DFT results

HBr/GaN(10-10), clean surface, molecular adsorption, coverage 1.01 nm⁻²
functional: rev-vdW-DF2//r²SCAN+rVV10
remark: not checked against measurements; at best metastable, as a reacted form is lower in r2SCAN+rVV10
adsorption energy (negative if bound): -0.56 eV

one K atom on free-standing pristine monolayer 1T-SnS2
functional: HSE06+rVV10 on r²SCAN+rVV10 geometries
remark: the same calculation in r2SCAN+rVV10 missed its lab check; may not be converged
energy relative to the free atom (at the transition state for passing through): 2.59 eV